According to PET-OMat-S (machine-learned potential), CHf$_5$N$_2$P$_2$ in Cm has an E$_f$ of -1.23 eV per atom.